Computed values

We ran HISS on Cu<sub>4</sub>Hg<sub>2</sub>SiGeS<sub>8</sub> (No. 6) and found that its harmonic mean of the directional hole effective masses is 0.571 m0 and its energy relative to the composition-weighted average of Cu<sub>2</sub>HgSiS<sub>4</sub> and Cu<sub>2</sub>HgGeS<sub>4</sub> in their Pmn21 forms is 0.640 meV atom⁻¹.
We ran r2SCAN on HfPtNiSi2 (I-4m2) (remark: without LO-TO splitting) and found that its ω<sub>max</sub>(Γ) is 550 cm-1.
We ran r2SCAN on PtTeO<sub>4</sub> (No. 82) and found that its computed minimum direct energy gap is 0.806 eV.
When TiNbRu2 (Fm-3m) is calculated with WC+SOC, the computed bandgap is 0.00 eV.